{"formula": "S₅Te₃V₃Zr", "sg": "P3m1", "xc": "r2SCAN+D3(BJ)", "net spin moment [μB per atom]": 0.29}
{"formula": "NiO₃Zr", "sg": "R3̄", "xc": "DFT (LDA)", "net spin moment [μB per atom]": 0.40}
{"formula": "GeTi", "sg": "P6̄m2", "xc": "DFT-r2SCAN", "net spin moment [μB per atom]": 0.50}
{"formula": "AlCoRu", "sg": "Cmcm", "case": "(001)-plane biaxial strain: +1.6%, cell clamped out of plane", "xc": "DFT-HSE06", "net spin moment [μB per atom]": 0.96}
{"formula": "Ge₄Mn", "sg": "Im3̄m", "xc": "PBEsol+SOC", "net spin moment [μB per atom]": 0.54}
{"formula": "Ba₃S₆Ti₂", "sg": "I4/mmm", "xc": "DFT-PBEsol", "net spin moment [μB per atom]": 0.03}
{"formula": "manganese disulfide (MnS₂)", "sg": "P3̄m1", "xc": "rVV10", "net spin moment [μB per atom]": 0.98}
{"formula": "Co₃InMg₂", "sg": "Cmmm", "case": "in the Mg₂Rh₃In lattice", "xc": "optB88-vdW", "net spin moment [μB per atom]": 0.10}
{"formula": "MgMnSn", "sg": "P4/nmm", "xc": "DFT-PBEsol", "net spin moment [μB per atom]": 0.00}
{"formula": "Mg₃O₄V", "sg": "P2/c", "xc": "WC", "net spin moment [μB per atom]": 0.00}
{"formula": "RbFeO6Cl", "sg": "P312", "xc": "TM", "net spin moment [μB per atom]": 0.22}
{"formula": "F₄Rb₂V", "sg": "I4/mmm", "case": "(001) in-plane biaxial strain of +1%", "xc": "DFT-PBEsol", "net spin moment [μB per atom]": 0.00}
{"formula": "cubic manganese hexafluorozirconate", "xc": "DFT-PBEsol", "net spin moment [μB per atom]": 0.62}
{"formula": "AuNi₂Pt₃", "sg": "P4/mmm", "xc": "DFT (LDA)", "net spin moment [μB per atom]": 0.26}
{"formula": "AlCo₆Hf₃In₂", "sg": "Immm", "xc": "HSEsol", "net spin moment [μB per atom]": 0.68}
{"formula": "MnNiYZn", "sg": "R3m", "xc": "DFT-r2SCAN", "net spin moment [μB per atom]": 0.97}
{"formula": "NiO₆SiY₂", "sg": "R3̄", "xc": "SCAN", "net spin moment [μB per atom]": 0.20}
{"formula": "MnPbSc", "sg": "P6₃/mmc", "xc": "DFT-r2SCAN", "net spin moment [μB per atom]": 1.07}
{"formula": "Co₄HfRh", "sg": "F4̄3m", "xc": "r2SCAN+rVV10", "net spin moment [μB per atom]": 1.17}
{"formula": "B₂FeLa₂NiRh₄", "sg": "I4/mmm", "xc": "rev-vdW-DF2", "net spin moment [μB per atom]": 0.16}
{"formula": "Ca₃CuMnO₅", "sg": "Imm2", "xc": "AM05", "net spin moment [μB per atom]": 0.38}
{"formula": "CoEuMnP₂", "sg": "I4̄m2", "xc": "LDA+U", "net spin moment [μB per atom]": 1.40}
{"formula": "CrRh4", "sg": "I4/m", "case": "+0.5% uniaxial strain along [100]", "xc": "r2SCAN+rVV10", "net spin moment [μB per atom]": 0.34}
{"formula": "dimanganese phosphide (Mn₂P)", "sg": "P4/nmm", "case": "in the Mn₂As lattice", "xc": "DFT-PBEsol", "net spin moment [μB per atom]": 1.63}
{"formula": "CrCuTe4", "sg": "P2/m", "case": "+3% biaxial strain in the (100) plane", "xc": "MS0", "net spin moment [μB per atom]": 0.49}
{"formula": "trichromium silicide (Cr₃Si)", "sg": "Fm3̄m", "case": "in the Co₃Si lattice", "xc": "DFT (LDA)", "net spin moment [μB per atom]": 0.00}
{"formula": "Al₃Fe₂", "sg": "P3̄m1", "case": "in the Fe₂Ga₃ lattice", "xc": "optB88-vdW", "net spin moment [μB per atom]": 0.69}
{"formula": "Fe₂O₇Sb₂", "sg": "C2/m", "xc": "DFT-PBEsol", "remark": "not the ground state", "net spin moment [μB per atom]": 0.75}
{"formula": "chromium(II) oxide (CrO)", "sg": "P4₂/mmc", "xc": "OFR2", "remark": "not the ground state", "net spin moment [μB per atom]": 1.61}
{"formula": "Ag₃Ti", "sg": "P6₃/mmc", "xc": "optB88-vdW", "net spin moment [μB per atom]": 0.27}
{"formula": "CuFr₂I₆Mo", "sg": "Fm3̄m", "case": "P = 1.5 GPa", "xc": "DFT-r2SCAN", "remark": "not the ground state", "net spin moment [μB per atom]": 0.30}
{"formula": "Fr₂I₆Mn", "sg": "Fm3̄m", "xc": "LAK", "net spin moment [μB per atom]": 0.33}